crystal, space group, case, functional, result
TiSi4C5, "R3m, #160", -, GFN1-xTB (tight binding), average volume per atom 11 A^3/atom
AlH3, "R-3c, #167", "+2% uniaxial strain along [0001], other dimensions held", PET-OMAD-S (machine-learned potential), strain energy Es 0.960 meV atom⁻¹; uniaxial tensile stress (negative in compression) 1.957 GPa